Calculated properties

| formula | symmetry | system | method | remark | formation energy E$_f$ [eV] |
|---|---|---|---|---|---|
| trigonal ordered GaTe$_{0.75}$S$_{0.25}$ | #156 | neutral sulfur vacancy ($\mathrm{V_{S}}$), vs. pure elements, 32 atoms/cell | PBEsol+D3(BJ) | doubtful: it includes the strain energy of another functional's geometry | 3.54 |
| hexagonal ordered W$_{0.5}$Mo$_{0.5}$N | #194 | neutral tungsten vacancy ($\mathrm{V_{W}}$), vs. pure elements, 32 atoms/cell | SevenNet-0 (machine-learned potential) | - | 0.66 |